compound, case, theory, remark, E_ads for reactive adsorption from the gas phase (negative if exothermic) [eV]
SiMe3Cl adsorbed on bare anatase TiO2(101), "coverage 0.86 per nm², reacted: split into SiC3H9 (on O) and Cl (on Ti), 1 Si-Cl bond opened", r²SCAN+rVV10, not checked against measurements; other products may be lower, -1.34
"InMe3 adsorbed on Si(111), with one Cl on each top Si atom", "coverage 0.87 per nm², reacted: split into InC2H6Cl (with Cl from the surface, unbound) and CH3 (on Si), 1 In-C bond opened", HSE06-D3//r²SCAN+rVV10, not checked against measurements; other products may be lower, -1.55
"HfF4 on dehydrated amorphous SiO2 with strained, exposed Si and 1.4 free OH/nm²", "coverage 0.69 per nm², reacted: split into HfF2 (on O) and 2 × F (on Si), 2 Hf-F bonds opened", RPBE-D3//r²SCAN+rVV10, "the same calculation in r2SCAN+rVV10 missed its lab check; one small patch, and a learned potential made the glass; the surface is metastable, as it has a lower form; other products may be lower", -3.95
hexafluorobutadiene adsorbed on bare monoclinic HfO2(-111), "coverage 0.76 per nm², reacted: split into C4F5 (on Hf and O) and F (on Hf), 1 C-F bond opened", RPBE-D3//r²SCAN+rVV10, not checked against measurements; other products may be lower, -2.24
"MeSO3H adsorbed on Ru(0001), with a quarter layer of O in hcp hollows (2×2)", "coverage 0.99 per nm², reacted: split into CH3SO3 (on Ru) and H (on O), 1 O-H bond opened", r²SCAN+rVV10, not checked against measurements; other products may be lower, -2.14